BEEF-vdW predicts that GeSn8C (R3m) (at 1 GPa) has a calculated bandgap of 0.00 eV.

revTPSS predicts that orthorhombic ordered Si₀.₅Ge₀.₃₇₅Sn₀.₁₂₅ (Pmm2) has a calculated bandgap of 0.33 eV.

PET-OMAD-S (machine-learned potential) predicts that cubic SrCu₄Sn (F-43m) has a bulk modulus B0 of 87 GPa.

PET-OMat-S+D3(BJ) (machine-learned potential) gives monoclinic ordered YSc₀.₅Al₀.₅N₂ (C2/m) a lowest zone-center optical phonon frequency (negative if imaginary) of 109.2 cm⁻¹.